First-principles data

| Formula | Symmetry | System | Functional | two-signed S(900 K) [μV K⁻¹] |
|---|---|---|---|---|
| 1T-tin diselenide | #164 | temperature: 900, bands: hse06, doping: 19 | Boltzmann transport in two models of scattering (r2SCAN's bands fitted to HSE06's, with spin-orbit coupling) | -25 |
| MoTe2 (molybdenum ditelluride) | #160 | temperature: 900, bands: hse06, doping: 21 | Boltzmann transport in two models of scattering (r2SCAN's bands fitted to HSE06's, with spin-orbit coupling) | -135 |